With DFT-PBEsol, we obtain for Fe4PtNi intermetallic (Cmmm) ((001) biaxial strain, ε_∥ = +1.6%, ε_⊥ = 0) a net magnetic moment of 1.89 μB/atom.
With DFT (LDA), we obtain for chromium carbide (Cr3C2) (Cmcm) a density of states within about 0.2 eV of the Fermi level of 0.696 states/eV per atom.
With RPA@r2SCAN, we obtain for AsBiS4 (I-4) (remark: doubtful: it includes the strain energy of another functional's geometry) a formation energy of -0.16 eV/atom.
With DFT-r2SCAN, we obtain for LaCrCl2F4 (I4/mmm) (spins alternating (001) planes) a lattice constant a of 5.960 Å, a lattice constant c of 10.34 Å, a density of 3.055 g/cm³ and a mean distance to the nearest neighbour of 2.067 Å.
With DFT-PBEsol, we obtain for thortveitite-type In2O7Si2 (+2% uniaxial strain parallel to [001]) a longest distance from Si to its first shell of neighbours of 1.649 Å and a mean transverse strain of -0.686 %.
With DFT-PBEsol, we obtain for YScZnIn (P-43m) a computed band gap of 0.00 eV.
Calculations on Cd2Mg3S3Se2 (Imm2) (biaxially strained by +0.8% in the (010) plane) with DFT-PBEsol yield a computed smallest direct gap of 1.783 eV.
Calculations on SnTeSe (P3m1) with r2SCAN+D3(BJ) yield a density of states within about 0.4 eV of the Fermi level of 0.246 states/eV per atom.
Calculations on tetragonal AuBr3Cs perovskite (biaxially strained by -2.4% in the (001) plane) with DFT-PBEsol yield an energy relative to the unstrained cell of 7.259 meV/atom, a mean in-plane stress, positive in tension of -1.556 GPa and a hole mass (harmonic mean over directions) of 0.133 m_e.
Calculations on Mg3SnPb2As3Sb3 (Cm) with PET-MAD-S 1.6 (machine-learned potential) yield a volume of 31.9 Å³/atom.
Calculations on La2SbSe (Imma) with AM05 (remark: doubtful: it includes the strain energy of another functional's geometry) yield an energy relative to the R-3m order of 5.584 meV/atom.
Calculations on Ir3Ni3Cd2 intermetallic (Pmmm) with DFT-PBEsol yield a longitudinal speed of sound in a polycrystal of 4.609 km/s, a transverse speed of sound in a polycrystal of 2.166 km/s and an elastic Debye temperature of 302.4 K.